Calculated properties

formula; system; functional; remark; computed Eg^dir [eV]
MoTe2; isolated sheet, 180°-twisted bilayer, Te-on-Te stacking; HSE06@PBE; doubtful: the step to a band edge, which was taken from another method's bands, may not hold here; 1.751
InTe; isolated sheet, bilayer, 0° twist, Te atop Te; PBE+D3(BJ); -; 1.294
ZrS2; isolated sheet, untwisted bilayer, S over a subsurface S site of the other layer; r2SCAN+rVV10; -; 1.967
Ga2SeS; isolated sheet, bilayer, parallel stacking, S over Ga; LDA; -; 1.802
Sb2Se2Te; isolated sheet, bilayer, parallel stacking, Se over Te; HSE06; -; 0.758
InS; isolated sheet, 180°-twisted bilayer, S-on-S stacking; PBE0@PBE; -; 3.008
BiSbSeTe2; isolated sheet, 180°-twisted bilayer, Te-on-Sb stacking; r2SCAN+rVV10; -; 0.740
GaSe; isolated sheet, bilayer, parallel stacking, Se over Ga; HSE06; -; 2.544
BiSbTe3; isolated sheet, untwisted bilayer, Te over a subsurface Te site of the other layer; r2SCAN+D4; -; 0.618
InGaSeTe; sheet; PBE+D3(BJ); -; 1.734
Bi2S3; isolated sheet, 180°-twisted bilayer, S-on-Bi stacking; PBEsol+D3(BJ); -; 0.680
Sb2SeTe2; sheet, two layers, parallel, Te over Te; PBE+D3; -; 0.398
WSTe; isolated sheet, 180°-twisted bilayer, S-on-Te stacking; HSE06; -; 0.989
MgI2; isolated sheet; HSE06; -; 5.092
GaInTe2; isolated sheet, bilayer, 180° twist, Te above a hollow site; LDA; -; 0.756
BiSbSe3; isolated sheet, double layer, interlayer rotation 180°, Se over a subsurface Se site; MS2; -; 0.601
Ga2TeSe; isolated sheet, bilayer, parallel stacking, Te over Se; HSE06; -; 1.674
InSe; isolated sheet, bilayer, 0° twist, Se atop Se; PBE+D3; -; 1.261
InBiSeTe2; isolated sheet; HSE06; -; 1.379
WSeTe; isolated sheet, bilayer, 180° twist, Te above a hollow site; HSE06; -; 1.405
GaInS2; isolated sheet, untwisted bilayer, S facing a hollow of the other layer; HSE06@PBE; -; 2.267